{"formula": "BaAlIrO6", "sg": "P312, no. 149", "xc": "r2SCAN", "effective mass of electrons [m_e]": 3.90}
{"formula": "Cs2HgMnBr6", "sg": "Fm-3m, no. 225", "xc": "r2SCAN+U+rVV10", "effective mass of electrons [m_e]": 0.21}
{"formula": "SrY4Si3O13", "sg": "P63", "xc": "r2SCAN", "effective mass of electrons [m_e]": 3.00}
{"formula": "Na2PtS2", "sg": "Cmc21", "xc": "r2SCAN", "effective mass of electrons [m_e]": 0.67}
{"formula": "La3Cr4AmO12", "sg": "Pm", "xc": "r2SCAN+U", "effective mass of electrons [m_e]": 14.00}
{"formula": "CdGaBr5", "sg": "C2/c, no. 15", "xc": "r2SCAN+rVV10", "effective mass of electrons [m_e]": 0.33}
{"formula": "Cs2Cu2ThTe4", "sg": "C2/m, no. 12", "xc": "r2SCAN+rVV10", "effective mass of electrons [m_e]": 0.59}
{"formula": "RbCuFe2Br8", "sg": "C2/m, no. 12", "xc": "r2SCAN+U+rVV10", "effective mass of electrons [m_e]": 3.60}
{"formula": "V4O7F5", "sg": "P1, no. 1", "xc": "r2SCAN+U", "effective mass of electrons [m_e]": 4.00}
{"formula": "K3IrO3", "sg": "P63/mmc", "xc": "r2SCAN", "effective mass of electrons [m_e]": 7.10}
{"formula": "Li10N3Br", "sg": "P-6m2, no. 187", "xc": "r2SCAN", "effective mass of electrons [m_e]": 0.38}
{"formula": "TlAg2HgF8", "sg": "F222, no. 22", "xc": "r2SCAN", "effective mass of electrons [m_e]": 9.90}
{"formula": "Cs2Ag2ThSe4", "sg": "C2/m", "xc": "r2SCAN+rVV10", "effective mass of electrons [m_e]": 0.72}
{"formula": "GeTeSe", "sg": "P1, no. 1", "xc": "r2SCAN+rVV10", "effective mass of electrons [m_e]": 0.85}
{"formula": "Na2SrZnSb2", "sg": "Pmc21, no. 26", "xc": "r2SCAN+rVV10", "effective mass of electrons [m_e]": 0.12}
{"formula": "Ba2PdPH", "sg": "P21/m, no. 11", "xc": "r2SCAN+rVV10", "effective mass of electrons [m_e]": 0.68}
{"formula": "C4N4S3", "sg": "Pbcn, no. 60", "xc": "r2SCAN+rVV10", "effective mass of electrons [m_e]": 8.30}
{"formula": "K2MgWO2(PO4)2", "sg": "P41212, no. 92", "xc": "r2SCAN", "effective mass of electrons [m_e]": 16.00}
{"formula": "C18H12ClN5", "sg": "P-1, no. 2", "xc": "r2SCAN+rVV10", "effective mass of electrons [m_e]": 4.00}
{"formula": "Ag2CdGeS4", "sg": "Pmn21, no. 31", "xc": "r2SCAN", "effective mass of electrons [m_e]": 0.18}
{"formula": "Fr2RbYbCl6", "sg": "Fm-3m", "xc": "r2SCAN+rVV10", "effective mass of electrons [m_e]": 40.00}
{"formula": "Ba3MgGe2O8", "sg": "P-3, no. 147", "xc": "r2SCAN", "effective mass of electrons [m_e]": 0.42}
{"formula": "AuSe6Cl2", "sg": "P-1, no. 2", "xc": "r2SCAN+rVV10", "effective mass of electrons [m_e]": 2.30}
{"formula": "Sr2CaPbS4", "sg": "P2/m, no. 10", "xc": "r2SCAN+rVV10", "effective mass of electrons [m_e]": 0.49}
{"formula": "C3H5N3O4S", "sg": "P-1, no. 2", "xc": "r2SCAN+rVV10", "effective mass of electrons [m_e]": 5.50}
{"formula": "RbNaPaS3", "sg": "P21/m", "xc": "r2SCAN+rVV10", "effective mass of electrons [m_e]": 13.00}
{"formula": "CsSiTe3", "sg": "Cc, no. 9", "xc": "r2SCAN+rVV10", "effective mass of electrons [m_e]": 1.10}
{"formula": "Cs4MnGe3Br12", "sg": "Im-3m, no. 229", "xc": "r2SCAN+U+rVV10", "effective mass of electrons [m_e]": 0.27}
{"formula": "Rb2Tl3PuO6", "sg": "C2/m, no. 12", "xc": "r2SCAN", "effective mass of electrons [m_e]": 3.20}
{"formula": "K2TlNbO4", "sg": "Fmm2, no. 42", "xc": "r2SCAN", "effective mass of electrons [m_e]": 2.30}
{"formula": "TlPd2S3", "sg": "P-3m1, no. 164", "xc": "r2SCAN", "effective mass of electrons [m_e]": 0.48}
{"formula": "Zn3Mn2O7", "sg": "Cmc21, no. 36", "xc": "r2SCAN+U", "effective mass of electrons [m_e]": 1.00}